First-principles data

| crystal | system | method | minimum non-bonding separation of adsorbate B from surface C [Å] | largest B-Cl bond length change, adsorbed minus free molecule [Å] |
|---|---|---|---|---|
| graphene-adsorbed BCl$_{3}$ (free-standing sheet, no substrate) | coverage 0.77 × 10¹⁴ cm⁻², molecular state | r2SCAN+rVV10 | 3.36 | 0.002 |